First-principles data

| Formula | Space group | System | Theory | Remark | Result |
|---|---|---|---|---|---|
| GaMo2C | R3m | nitrogen substitutional on carbon, 1 of 7 replaced | vdW-DF3-opt2 | - | D(E) averaged from about 0.4 eV below to about 0.4 eV above EF 0.608 states/eV per atom |
| PtNi2F8 | - | slab cut parallel to the (001) plane, ~8 Å thick, indexed on the ordered crystal's axes | DFT (PBEsol) | not the ground state | conduction band minimum below the vacuum level 6.18 eV |
| Sn4TaSe10 | P-3m1 | arsenic substitutional on selenium (site 2 of 5), 1 of 30 replaced | r2SCAN+D3(BJ) | - | unit-cell parameter a 3.753 Å; unit-cell edge length c 31.22 Å; average bond length at the dopant site (3 nearest neighbors) 2.691 Å; relative change in volume per atom -0.216 % |
| Cs4Ag2PBi | Amm2 | neutral bismuth-on-silver antisite, 32-atom cell, chemical potentials of the pure elements | DFT (PBEsol) | - | ΔEf 0.37 eV |
| VTlCs2Se4 | I-42m | lead substitutional on thallium, 1 of 4 replaced | DFT-LDA | - | net μ_spin per cell 0.915 μ_B; max. atomic spin moment ms 0.518 μ_B |
| wolframite NbInO4 | - | gallium substitutional on niobium, 1 of 4 replaced | DD-RSH-CAM | doubtful | computed max. energy gap near EF 4.125 eV |
| Ag3Gd3SiGe2 | P-6 | - | DFT (PBEsol) | - | mass per unit volume 8.877 g/cm3; mean NN distance 2.768 Å; unit-cell parameter a 7.047 Å; unit-cell edge length c 4.213 Å; average distance d_avg from Si to the 9 nearest atoms 2.871 Å; average distance d_avg from Ge to the 9 nearest atoms 2.858 Å |
| Bi2STeI2 | Pm | two-dimensional (2D) nanosheet, 2-layer slab | GW (G₀W₀@PBEsol) | - | computed smallest valence-to-conduction band gap at the same k-point 2.258 eV |